Simulation summary

| formula | space group | case | functional | remark | result |
|---|---|---|---|---|---|
| Zn<sub>2</sub>Au<sub>2</sub>Ba<sub>3</sub>As<sub>4</sub> | P-3m1, trigonal | V<sub>Ba</sub><sup>0</sup> center (next to 6 As and 6 Au), 33 atoms per supercell | HSE06 | - | calculated electronic gap between occupied and empty levels 0.000 eV |
| zinc-blende HgSe | F-43m | Co substituting for Hg, 6.25% Co | r2SCAN | - | calculated electronic gap between occupied and empty levels 0.000 eV |
| Nb<sub>2</sub>Cu<sub>3</sub>O<sub>8</sub> | P-1, triclinic | Sc<sub>Cu</sub> center (site 2 of 2), x_Sc = 16.7% | HSE06 | not the ground state | calculated electronic gap between occupied and empty levels 1.946 eV; total spin magnetic moment of the cell 4 Bohr magnetons; largest local spin magnetic moment μ<sub>spin</sub> 0.758 Bohr magnetons |
| HP2-silicon(IV) sulfide | P2<sub>1</sub>/c, monoclinic | Li<sub>Si</sub> center (site 2 of 3), sublattice concentration 1/12 | HISS | - | calculated electronic gap between occupied and empty levels 2.071 eV; total spin magnetic moment of the cell 1 Bohr magnetons; largest local spin magnetic moment μ<sub>spin</sub> 0.326 Bohr magnetons |
| MgSrSi | Pnma, orthorhombic | - | PBEsol | - | calculated electronic gap between occupied and empty levels 0.000 eV |
| In6P3AsSb2 | Pm | neutral P vacancy (site 3 of 3), 24-atom cell | HSE06 | - | calculated electronic gap between occupied and empty levels 0.000 eV |
| antiperovskite Sr3SnO | Pm-3m | S substituting for Sn, 1 in 8 | PBEsol | doubtful: the moment doesn't fit the electron count, so bands are partly filled on this k-mesh | calculated electronic gap between occupied and empty levels 0.000 eV |
| SrP | P-62m, hexagonal | Se<sub>P</sub> center (site 1 of 2), sublattice concentration 1/18 | PBEsol | - | calculated electronic gap between occupied and empty levels 0.000 eV |
| Mg5NiO6 | C2/m | neutral O vacancy (site 2 of 2), 36-atom cell | HSE06 | - | calculated electronic gap between occupied and empty levels 2.048 eV; total spin magnetic moment of the cell 6 Bohr magnetons; largest local spin magnetic moment μ<sub>spin</sub> 1.699 Bohr magnetons |
| Ga3Al2BAs6 | P1 | Pb substituting for Al (site 1 of 2), 1 in 4 | PBEsol | - | calculated electronic gap between occupied and empty levels 0.000 eV |
| HgCd<sub>2</sub>Se<sub>2</sub>Te | Cm, monoclinic | As<sub>Se</sub> center (site 3 of 4), sublattice concentration 1/12 | LDA | - | calculated electronic gap between occupied and empty levels 0.000 eV |
| Al<sub>6</sub>GaP<sub>2</sub>As<sub>5</sub> | R3m, rhombohedral | V<sub>As</sub><sup>0</sup> center (site 3 of 5), 42 atoms per supercell | LDA | - | calculated electronic gap between occupied and empty levels 0.000 eV |
| ZrHfS<sub>2</sub>Te<sub>2</sub> | - | Hf<sub>Te</sub><sup>0</sup> center (next to 1 Hf and 2 Zr) in a sheet, 36 atoms per supercell | HISS | - | calculated electronic gap between occupied and empty levels 0.251 eV |
| Ca3SiO | Imma | Ti substituting for Ca (11-fold site), 8.33% Ti | PBEsol | doubtful: the moment doesn't fit the electron count, so bands are partly filled on this k-mesh | calculated electronic gap between occupied and empty levels 0.000 eV |
| NbCoSr<sub>2</sub>O<sub>6</sub> | Fm-3m, cubic | Cl<sub>O</sub> center, sublattice concentration 1/24 | HSE06 | - | calculated electronic gap between occupied and empty levels 0.419 eV; total spin magnetic moment of the cell 15 Bohr magnetons; largest local spin magnetic moment μ<sub>spin</sub> 3.183 Bohr magnetons |
| stannite copper zinc tin selenide | - | Sb<sub>Se</sub> center, sublattice concentration 1/16 | HSE06 | - | calculated electronic gap between occupied and empty levels 0.000 eV |